First-principles data

PBEsol on rescaled r2SCAN geometries gives a substrate-free layer, 0.87 nm thick, parallel to the (111) plane of TiSi₂ in Fddd, no. 70 (a < b < c setting, 14 atomic layers, Si-terminated on both faces with the cut 0.28 Å above the next Si layer, ordered O adlayer of 4.4 atoms/nm² on the top face, 300 K, current along [11̄0]) (remark: not checked against measurements; partly reconstructed from the ideal cut; for the clean film: partly reconstructed from the ideal cut) a G_bal/G_bal,clean along the same crystal direction of 0.840.